DFT results

At the r2SCAN+rVV10 level, the reaction [C4H12NSi]* + Mo(PhEt)2 → [C4H12NSi]Mo(PhEt)* + PhEt (Mo(PhEt)2 = bis(ethylbenzene)molybdenum) at a full inhibitor layer of bis(dimethylamino)dimethylsilane (bound by SiMe2(NMe2)2 + H* → SiC4H12N* + C2H7N; 1.8 per nm²) on amorphous Al2O3 with 7.2 OH per nm² (1.11 nm² cell) (remark: not checked against measurements; crowded by its periodic images; from a constrained structure, not a true saddle; one patch of a glass that a learned potential made; the slab has a lower form) shows a reaction barrier from the adsorbed state of 2.13 eV.

At the HSE06 (relaxed in HSE06) level, N on O's site in amorphous InGaZnO4 (at an O site originally bonded to Ga at 1.91 Å, In at 2.14 Å, In at 2.26 Å, In at 2.33 Å) (remark: a learned potential made the glass; not checked against measurements, and a related check on crystals missed; the RPA puts such levels lower in energy; one site in one model) shows a trap depth E_c − E_t (+1/−1) of 1.17 eV.

At the RPBE + Boltzmann transport level, tetragonal YPd2Si2 (space group I4/mmm) (remark: the same calculation in r2SCAN missed its lab check) shows a phonon-limited electrical resistivity along a at 373 K of 29.3 uOhm cm, a ρ_c(373 K), phonon-limited of 12.1 uOhm cm and a phonon-limited electrical resistivity at 373 K, averaged over directions of 19.9 uOhm cm.

According to PBE0-D3(BJ)/SMD//B3LYP-D4, the aqueous scission of the molybdenum–oxygen bond in MoO2(OH)-OMoO2OH (a molecular model for MoO3) by HF in the presence of H3O⁺ (3 extra explicit H2O, [preassociated etchant] = 1 M, via initial coordination of the entering group to the metal) (remark: this method missed its lab check; the change with temperature is unreliable; rough, as its top isn't a saddle; B3LYP-D4 and ωB97M-V disagree, so the saddle may be misplaced; the metal has fewer neighbors than in many solids, so may react far more easily than its film; the metal may hold too few waters; ωB97M-V's barriers on metals are below measured ones; forms with a further bridge, which can be much lower, were left out) has a log10 of the Eyring rate constant per bond (s⁻¹) at 80 °C and 1 M preassociated etchant of 6.1.

According to ωB97M-V without VV10//ωB97X-D3(BJ), gaseous SiH2I2 (name: diiodosilane) has a permanent electric dipole moment of 0.82 D.

According to r2SCAN+rVV10, the removal of one surface atom as MoCl5(g) on Cl/ML-MoS2 at 8.6 Cl per nm² (lateral cell area of 1.40 nm²) (remark: not checked against measurements; a rebuilt layer, which a real surface needn't reach; an upper bound) has a lowest-energy removal cost among the sites examined, any ligands taken off the surface of 1.31 eV.

According to DFT-LDA, tetragonal ZrO2 (P42/nmc) doped with nitrogen on 3.12% of the anion sites, charge-balanced by oxygen vacancies on 1.56% of the O sites (pseudomorphic to the polar phase's (111) plane biaxially strained by -2%, adopting its own minimum-energy orientation, Zr32O61N2 cell) (remark: not checked against measurements) has a direction-averaged optical permittivity of 5.72.

At the r²SCAN level, cubic carbon (C) (space group Fd-3m) (compressed along the [100] axis, cell otherwise free to relax) shows a true compressive stress at 12% compression of 136.8 GPa, a true compressive stress at 14% compression of 159.2 GPa, a true compressive stress at 16% compression of 179.4 GPa, a true compressive stress at 18% compression of 195.7 GPa, a true compressive stress at 20% compression of 209.3 GPa and a true compressive stress at 22% compression of 220.3 GPa.

At the HSE level, an N vacancy near the interface of SiO2 on polar GaN surfaces (3.9 Å deep in GaN from interface 1, the Ga-polar (0001) face of GaN in contact with SiO2, 4-fold Ga coordinated) (remark: one site in one model; this method missed its lab check) shows an effective Hubbard correlation energy U of the defect at charge +1 of 2.42 eV and an effective Hubbard correlation energy U of the defect at charge 0 of 0.05 eV.

At the r2SCAN+rVV10 level, a gain peak (mostly the antisymmetric C-H stretch of CH3 bonded to Si) in the infrared difference spectrum (after less before, reacting groups only, field normal to the surface, 20 cm-1 line width) of the step O-H* + SiMe3(NMe2) → O-SiMe3* + HNMe2 on hydroxylated monoclinic HfO2(-111), with 2.3 terminal OH and 2.3 bridging OH per nm² (1.3 nm² cell) (remark: such values missed their lab check in r2SCAN+rVV10; the product may have lower forms) shows a harmonic frequency of 3087 cm-1.

According to DLPNO-CCSD(T)/CBS//B3LYP-D4 plus ωB97M-V/SMD solvation, the aqueous SiH(NH2)2-NHSiH3 + H2O reaction (Si–N cleavage, cluster model of hydrogen-rich nitride or polysilazane) (associative pathway in pure water, 3 extra explicit H2O) (remark: this method missed its lab check) has a ΔG_RC relative to isolated reactants (T = 25 °C) of 17.2 kJ/mol, a G_rel of the 1st TS (forming Si–O bond, 25 °C, zero at separated reactants) of 83.1 kJ/mol, a Gibbs energy change from the separated reactants to the first intermediate (adduct) at 25 °C of -11.5 kJ/mol, a free energy of the hydrogen-transfer transition state TS2 with respect to the isolated reactants at 25 °C of 28.5 kJ/mol, a ΔG of the second intermediate vs. separated reactants (adduct, 25 °C) of 29.8 kJ/mol and a G_rel of the 3rd intermediate (adduct, T = 25 °C, zero at isolated reactants) of 12.3 kJ/mol.

At the optB88-vdW//r2SCAN+rVV10 level, the reaction [C2HN3]H* + RuO4 → [C2HN3]ORuO2(OH)* at a full inhibitor layer of 1,2,4-triazole (bound by triazole + OH* → C2H2N3* + H2O; 3.4 per nm²), less one molecule per cell, on a-SiO2 (4.1 OH/nm²) (lateral cell area: 1.45 nm²) (remark: not checked against measurements; one patch of a glass that a learned potential made; the slab has a lower form) shows a ΔE_rxn (separated reactants → adsorbed products) of -1.59 eV.

According to optB88-vdW//rev-vdW-DF2, CCHCH2CCCH2CH2CHO(ads) → CCHCH2CCCH2CH2CO(ads) + H(ads) on the Ru(0001) surface (remark: the same calculation in rev-vdW-DF2 missed its lab check) has an E_TS − E_IS, with the adsorbed reactant as initial state of 0.40 eV.

According to rev-vdW-DF2, Rh(110) with one Rh atom 4.0 Å below the surface replaced by Sn (remark: this method missed its lab check on pure metals; reference state: run without spin, though it may be magnetic) has a segregation energy relative to the equivalent site 5.2 Å below the surface (negative if this site is favored) of -0.09 eV.

At the r2SCAN+rVV10 level, one H2O molecule in amorphous phase of HfSiO4 (lowest-energy interstitial site of one cell, centre 2.44 Å from the nearest pristine host atom, shortest contact with the host H···O 1.57 Å, static configuration) (remark: a learned potential made the glass; bonds of the glass change; for the intact gas, which may also react with the glass) shows a 7th highest guest harmonic frequency in the frozen-host approximation of 600 cm-1, a 8th highest guest harmonic frequency in the frozen-host approximation of 290 cm-1 and a 9th highest guest harmonic frequency in the frozen-host approximation of 220 cm-1.

At the r2SCAN-D4//ωB97X-D3(BJ) level, the gas-phase ion-pair formation e⁻ + Si(tBu)F2 → Si(tBu)F⁺ + F⁻ + e⁻ (remark: not checked against measurements) shows a thermodynamic threshold energy at 0 K of 9.98 eV.

At the r²SCAN level, dissolved Na in Ir (space group Fm-3m) (remark: this method missed its lab check on differences between solutes) shows an equilibrium activation energy for diffusion by the vacancy mechanism, relative to its most stable site of 4.11 eV.

At the r²SCAN level, hexagonal Nb3Te4 (space group P6_3/m) (relaxed using the r2SCAN functional) (remark: without dispersion, so weakly bound layers or chains may lie too far apart) shows a ⟨v_F⟩ of 2.64 ×10⁵ m/s.

At the r²SCAN level, an H atom (neighbours Zn at 1.70 Å (which has 3 O), Zn at 1.98 Å (3 O), In at 2.11 Å (4 O); nearest O at 2.80 and 2.84 Å) at an O vacancy holding two H (charge +2; as one H on metal and a hydroxyl; the missing O was bonded to 1 In and 3 Zn; nearest metals Zn at 1.9 Å, Zn at 2.2 Å, In at 2.3 Å, Zn at 2.8 Å and Zn at 3.1 Å) in In-Zn-O in the amorphous phase (In:Zn at. ratio 1:5) (remark: such values missed their lab check, which had only other elements; a learned potential made the glass) shows a ²H quadrupole coupling constant C_Q of 0.045 MHz and an asymmetry η_Q of the quadrupole coupling tensor of 0.54.

At the RPBE level, a N3≡Si• dangling bond near the Si3N4/Al0.25Ga0.75N polar-face interfaces (1.0 Å into the amorphous Si3N4 from interface 2, the N face, (000-1), of Al0.25Ga0.75N against Si3N4, total charge 0, reaction: Si• + H2 → Si-H + H) (remark: one path at one site in one model; the products have a lower arrangement; not checked against measurements) shows a relative energy of the final state (zero: separated neutral dangling bond and H2 gas molecule) of 1.05 eV.

At the ωB97M-V//ωB97X-D3(BJ) level, dissociative electron attachment to gas-phase RuOCl3 yielding RuOCl2⁻ + Cl (remark: not checked against measurements) shows a thermodynamic threshold energy at 0 K of -0.96 eV.

According to RPBE + harmonic transition-state theory on rescaled r2SCAN geometries and vibrations, C migration by the interstitial mechanism in CuAl2 (space group I4/mcm) (in the fastest direction, along [001], under 1 bar each of CH4 and H2, as if the solution stayed dilute and no compound formed) (remark: not checked against measurements) has a log₁₀ of the permeability Φ (atoms m⁻¹ s⁻¹) at 100 °C of -12.0, a log₁₀ of the permeability Φ (atoms m⁻¹ s⁻¹) at 400 °C of 5.9 and a log₁₀ of the permeability Φ (atoms m⁻¹ s⁻¹) at 800 °C of 14.4.

According to transition-state theory on ωB97M-V//r2SCAN+rVV10, tetrakis(dimethylamido)hafnium adsorbed on a full inhibitor layer of CF3COOH (bound by CF3COOH + NH2* → C2O2F3* + NH3; 3.4 per nm²) on amorphous Si3N4 with 4.3×10¹⁴ cm⁻² NH2 and 4.3×10¹⁴ cm⁻² NH (1.16 nm² supercell, gas pressure 10 Pa) (remark: not checked against measurements; one patch of a glass that a learned potential made; the slab has a lower form; with estimated vibrations) has a common logarithm of the fraction of sites occupied by the intact molecule at equilibrium at 250 °C, disregarding reactions of -7.5.

According to ωB97X-D3(BJ), gaseous MoO2I2⁻ (doublet, anion of: diiododioxomolybdenum) has a Hirshfeld atomic charge of Mo of 0.56 e, a Hirshfeld net atomic charge on each oxygen of -0.44 e, a Hirshfeld net atomic charge on each iodine of -0.34 e, a Hirshfeld atomic spin population of molybdenum of 0.77, a per-atom O Hirshfeld spin population of 0.03 and a per-atom I Hirshfeld spin population of 0.08.

According to rev-vdW-DF2//r2SCAN+rVV10, the reaction HBr(g) → Br(surface) + 1/2 H2(g) on initially bare RuAl(110), after adsorbing 4.0 Br per nm² (1.00 nm² cell) (remark: r2SCAN+rVV10 missed its lab check; r2SCAN+rVV10's magnetism here may be an artefact) has an average reaction energy from zero to this coverage of -1.71 eV.

At the r2SCAN+rVV10 level, an adatom of Pt on free-standing monolayer 1T-SnS2 (remark: such values missed their lab check) shows a trap level E_t − E_v (+2/+1) of -0.27 eV, a trap depth E_c − E_t (+2/+1) of 2.23 eV, a vacuum-aligned ε(+2/+1) of -7.39 eV, a trap level E_t − E_v (+1/0) of 0.77 eV, a trap depth E_c − E_t (+1/0) of 1.19 eV and a vacuum-aligned ε(+1/0) of -6.35 eV.

According to RPBE//rev-vdW-DF2, the dissociation of adsorbed cyclo[C(CH2CH3)(SiCl3)CHCHCHCH] into adsorbed EtCp and SiCl3 on the Si-terminated (111) surface of NiSi2 (remark: the reactant is unbound in this method, so this means little) has an E_TS − E_IS, with the adsorbed reactant as initial state of 1.20 eV.

According to GGA-PBEsol, the layered Ruddlesden-Popper perovskite Sr4Ti3O10 ((001) film clamped to the lattice of SrRuO3, space group Cmc21) (remark: not checked against measurements; its symmetry isn't settled; a negative frequency is imaginary) has a frequency of the lowest optical mode at Γ in the 34-atom cell without LO-TO splitting of -3 cm-1 and a frequency of the hardest optical Γ mode in the 34-atom cell with no LO-TO correction of 811 cm-1.

At the harmonic transition-state theory on r2SCAN+rVV10//rev-vdW-DF2 level, SiClI3(ads) → SiClI2(ads) + I(ads) on Si-terminated tetragonal MoSi2(112) (remark: the same calculation in rev-vdW-DF2 missed its lab check on barriers; the saddle is mainly another motion than the bond's breaking; further bonds break past the saddle) shows a log₁₀(k_−1/s⁻¹), reverse step, per site with θ = 1 for each reacting adsorbate, T = 300 °C of 6.5 and a log₁₀ of the surface reaction probability per collision from the gas phase at 300 °C of 0.0.

At the ωB97M-V//ωB97X-D3(BJ) level, the MoH2 + Cl channel of gas-phase MoH2Cl dissociation (remark: not checked against measurements) shows a BDE at 0 K of 3.98 eV.

At the HSE level, ferroelectric Pca21-phase HfO2 with uncompensated V_O (4.69% of O sites) (mechanically free, Hf32O61 cell, monodomain, long axis as 1, polarization as 3, sign of P taken from the fluorite reference) (remark: not checked against measurements) shows an elastic modulus C11 of 377 GPa, an elastic modulus C22 of 400 GPa, an elastic modulus C33 of 373 GPa, an elastic modulus C23 of 123 GPa, an elastic modulus C13 of 105 GPa and an elastic modulus C12 of 143 GPa.

According to r2SCAN + spin-orbit coupling, orthorhombic CaPdIn2 (space group Cmcm) (relaxed using the r2SCAN functional, a the shortest axis and b the longest) has a Sharvin conductance per unit area through the (001) plane of 0.533 ×10¹⁵ S/m², a Sharvin conductance per unit area through the (100) plane of 0.472 ×10¹⁵ S/m², a Sharvin conductance per unit area through the (010) plane of 0.372 ×10¹⁵ S/m², a Sharvin conductance per unit area through the (110) plane of 0.463 ×10¹⁵ S/m², a Sharvin conductance per unit area through the (101) plane of 0.488 ×10¹⁵ S/m² and a Sharvin conductance per unit area through the (011) plane of 0.495 ×10¹⁵ S/m².